Simulation summary

Bi₂MgO₆Sn (#146) | r²SCAN+rVV10 | energy of formation: -1.86 eV/atom
In₅Sc₃ (#65) | DFT-r2SCAN | energy of formation: -0.47 eV/atom
La₂SnTe (#15) | r²SCAN+rVV10 | energy of formation: -1.43 eV/atom
La4Te3S (R-3m) | r²SCAN+rVV10 | energy of formation: -1.98 eV/atom
AsBr₂Rb₅S₄ (#38) | r²SCAN+rVV10 | energy of formation: -1.30 eV/atom
CdNa₄O₃ (#9) | DFT-r2SCAN | energy of formation: -1.33 eV/atom
AsGe₂P₃Zn₂ (#5) | DFT-r2SCAN | energy of formation: -0.27 eV/atom
Nb₂O₆Ta (#136) | DFT-HSE06 | energy of formation: -2.67 eV/atom